Calculated properties

## cubic MgMnSc4Se8 (F-43m)
DFT-PBE results
computed E_gap: 0.68 eV